{"compound": "I-Cu2WS4", "space_group": "I-42m", "method": "r2SCAN", "calculated density [g/cc]": 4.68, "formation energy with respect to competing phases [meV per atom]": 7, "cohesive energy of the solid [eV/atom]": 4.49}
{"compound": "strontium yttrium gallium oxide Sr₃YGaO₆", "space_group": "R3̄c, #167", "method": "r2SCAN", "calculated density [g/cc]": 5.51, "formation energy with respect to competing phases [meV per atom]": 20, "cohesive energy of the solid [eV/atom]": 5.68}
{"compound": "zinc gallium sulfide Zn₂Ga₂S₅", "space_group": "P4̄, #81", "method": "r2SCAN+rVV10", "calculated density [g/cc]": 3.88, "formation energy with respect to competing phases [meV per atom]": 35, "cohesive energy of the solid [eV/atom]": 3.63}
{"compound": "Mg2Rh", "space_group": "I4/mmm", "method": "r2SCAN", "calculated density [g/cc]": 4.97, "formation energy with respect to competing phases [meV per atom]": -28, "cohesive energy of the solid [eV/atom]": 3.38, "DOS at the Fermi level [per eV per atom]": 0.30}
{"compound": "magnesium titanium nitride MgTiN₂", "space_group": "R3̄m, #166", "method": "r2SCAN+rVV10", "calculated density [g/cc]": 4.28, "formation energy with respect to competing phases [meV per atom]": -126, "cohesive energy of the solid [eV/atom]": 5.71}
{"compound": "spinel Y₂CdSe₄", "method": "r2SCAN+rVV10", "calculated density [g/cc]": 5.05, "formation energy with respect to competing phases [meV per atom]": 3, "cohesive energy of the solid [eV/atom]": 4.74}
{"compound": "CdI2-type TiTe₂", "method": "rev-vdW-DF2", "calculated density [g/cc]": 6.32, "formation energy with respect to competing phases [meV per atom]": -39, "DOS at the Fermi level [per eV per atom]": 0.52, "lab value": "density 6.28 g/cm³"}
{"compound": "thallium copper selenide TlCu₃Se₂", "space_group": "C2/m, #12", "method": "r2SCAN", "calculated density [g/cc]": 7.78, "formation energy with respect to competing phases [meV per atom]": 20, "cohesive energy of the solid [eV/atom]": 3.38}
{"compound": "yttrium nickel germanide YNi₄Ge₂", "space_group": "P4₂/mnm, #136", "method": "r2SCAN", "calculated density [g/cc]": 7.99, "formation energy with respect to competing phases [meV per atom]": 28, "cohesive energy of the solid [eV/atom]": 4.87, "DOS at the Fermi level [per eV per atom]": 0.82}
{"compound": "lithium yttrium sulfide LiYS₂", "space_group": "P3̄m1, #164", "method": "r2SCAN+rVV10", "calculated density [g/cc]": 3.24, "formation energy with respect to competing phases [meV per atom]": 61, "cohesive energy of the solid [eV/atom]": 5.10}
{"compound": "barium gallium silicide BaGa₂Si₂", "space_group": "I4/mmm, #139", "method": "r2SCAN", "calculated density [g/cc]": 4.91, "formation energy with respect to competing phases [meV per atom]": 132, "cohesive energy of the solid [eV/atom]": 3.67, "DOS at the Fermi level [per eV per atom]": 0.32}
{"compound": "Rh₂GeTe", "space_group": "P2₁/c, #14", "method": "PBEsol", "calculated density [g/cc]": 9.93, "DOS at the Fermi level [per eV per atom]": 0.43}
{"compound": "intermetallic Rh₅Ir₃AuBe", "space_group": "P4mm, #99", "method": "r2SCAN", "calculated density [g/cc]": 15.84, "formation energy with respect to competing phases [meV per atom]": 54, "cohesive energy of the solid [eV/atom]": 5.65, "DOS at the Fermi level [per eV per atom]": 0.91}
{"compound": "intermetallic Ti₅CuSn₃", "space_group": "P6₃/mcm, #193", "method": "LDA", "calculated density [g/cc]": 7.24, "DOS at the Fermi level [per eV per atom]": 0.94}
{"compound": "CsSrPd3Sb3", "space_group": "C2/m", "method": "r2SCAN+rVV10", "calculated density [g/cc]": 7.14, "cohesive energy of the solid [eV/atom]": 3.76, "DOS at the Fermi level [per eV per atom]": 0.517}
{"compound": "LaNi4Sn2", "space_group": "P42/mnm", "method": "r2SCAN", "calculated density [g/cc]": 8.43, "cohesive energy of the solid [eV/atom]": 4.38, "DOS at the Fermi level [per eV per atom]": 0.791}
{"compound": "AlAsO4", "space_group": "Cmmm", "method": "r2SCAN", "calculated density [g/cc]": 5.13, "formation energy with respect to competing phases [meV per atom]": 10, "cohesive energy of the solid [eV/atom]": 5.14, "lab value": "AlAsO4 (P3121): density 3.25 g/cm³"}
{"compound": "Mg2ScNbO6", "space_group": "R3", "method": "r2SCAN", "calculated density [g/cc]": 4.29, "formation energy with respect to competing phases [meV per atom]": 20, "cohesive energy of the solid [eV/atom]": 6.28}
{"compound": "CsCl-type HfOs", "method": "r2SCAN", "calculated density [g/cc]": 17.93, "formation energy with respect to competing phases [meV per atom]": -236, "cohesive energy of the solid [eV/atom]": 8.01, "DOS at the Fermi level [per eV per atom]": 0.13}
{"compound": "actinium magnesium thorium oxide Ac₂MgThO₆", "space_group": "P4/mmm, #123", "method": "r2SCAN", "calculated density [g/cc]": 8.58, "formation energy with respect to competing phases [meV per atom]": 122, "cohesive energy of the solid [eV/atom]": 6.71}
{"compound": "MgGa₂GeO₆", "space_group": "R3, #146", "method": "r2SCAN+rVV10", "calculated density [g/cc]": 5.78, "formation energy with respect to competing phases [meV per atom]": 31, "cohesive energy of the solid [eV/atom]": 5.16}
{"compound": "copper sulfide CuS₂", "space_group": "Pnnm, #58", "method": "r2SCAN", "calculated density [g/cc]": 4.32, "formation energy with respect to competing phases [meV per atom]": 2, "cohesive energy of the solid [eV/atom]": 3.46, "DOS at the Fermi level [per eV per atom]": 0.42, "lab value": "CuS2 (pyrite type, Pa-3): density 4.24 g/cm³"}
{"compound": "Sc₄C₂PI", "space_group": "R3̄m, #166", "method": "r2SCAN+rVV10", "calculated density [g/cc]": 4.34, "formation energy with respect to competing phases [meV per atom]": 33, "cohesive energy of the solid [eV/atom]": 5.71, "DOS at the Fermi level [per eV per atom]": 0.11}
{"compound": "intermetallic LaPdGa₂", "space_group": "Cmcm, #63", "method": "r2SCAN", "calculated density [g/cc]": 7.88, "formation energy with respect to competing phases [meV per atom]": 53, "cohesive energy of the solid [eV/atom]": 4.23, "DOS at the Fermi level [per eV per atom]": 0.63}
{"compound": "ThSi2N2", "space_group": "P-3m1", "method": "r2SCAN", "calculated density [g/cc]": 6.29, "cohesive energy of the solid [eV/atom]": 6.08}
{"compound": "LaBi", "space_group": "Fm-3m", "method": "PBE", "calculated density [g/cc]": 7.82, "formation energy with respect to competing phases [meV per atom]": -199, "cohesive energy of the solid [eV/atom]": 4.45, "DOS at the Fermi level [per eV per atom]": 0.13}
{"compound": "aluminum iridium oxide Al₃IrO₆", "space_group": "R3, #146", "method": "r2SCAN", "calculated density [g/cc]": 6.70, "formation energy with respect to competing phases [meV per atom]": 131, "cohesive energy of the solid [eV/atom]": 6.06}
{"compound": "orthorhombic perovskite KHgF₃", "method": "r2SCAN", "calculated density [g/cc]": 5.73, "formation energy with respect to competing phases [meV per atom]": -2, "cohesive energy of the solid [eV/atom]": 2.96}
{"compound": "La(OH)2Br", "space_group": "P21/m", "method": "r2SCAN", "calculated density [g/cc]": 4.91, "formation energy with respect to competing phases [meV per atom]": -48, "cohesive energy of the solid [eV/atom]": 4.82}
{"compound": "BaSrHgF6", "space_group": "P3m1", "method": "r2SCAN", "calculated density [g/cc]": 5.97, "formation energy with respect to competing phases [meV per atom]": 29, "cohesive energy of the solid [eV/atom]": 4.38}
{"compound": "ZrTe", "space_group": "P-6m2", "method": "r2SCAN+rVV10", "calculated density [g/cc]": 7.57, "formation energy with respect to competing phases [meV per atom]": -53, "cohesive energy of the solid [eV/atom]": 5.32, "DOS at the Fermi level [per eV per atom]": 0.12}
{"compound": "LuCuIn", "space_group": "P-62m", "method": "r2SCAN", "calculated density [g/cc]": 9.81, "formation energy with respect to competing phases [meV per atom]": 8, "cohesive energy of the solid [eV/atom]": 3.98, "DOS at the Fermi level [per eV per atom]": 0.36}